Calculated properties

aqueous cleavage of the Si-O bond of Si(OH)₃-OC₂H₅ (a cluster model of deposited SiO₂) by HF, with 3 extra explicit water molecules and 1 M etchant, via an associative route other than the lowest route identified; PBE0-D3(BJ)/SMD//B3LYP-D4 (remark: this method missed its lab check); Gibbs energy barrier at 25 °C (largest rise from the reactants or any minimum reached first) 67.9 kJ/mol
amorphous multicomponent oxide with In, Ga and Zn cations in a mole ratio of 3:2:1, 11 O atoms (those within 4 Å of the defect) at an O vacancy (charge +2; the missing O was bonded to 3 In and 1 Zn; nearest metals In at 2.3 Å, In at 2.3 Å, Zn at 2.5 Å, In at 2.5 Å and Ga at 3.4 Å); r²SCAN (remark: not checked against measurements; a learned potential made the glass; includes a lasting rearrangement of the glass; without the cell's charged background, about 0.2 eV higher per unit of positive charge); mean initial-state O 1s binding-energy shift (relative to the same atoms without the defect) 0.11 eV